Simulation summary

With LAK, we obtain for neutral antisite Mg on the Pd sublattice in Pd2PtY3Mg3 (space group P31m) (54-atom cell, from the pure elements) (remark: doubtful: it includes the strain energy of another functional's geometry) a ΔEf of 2.4 eV.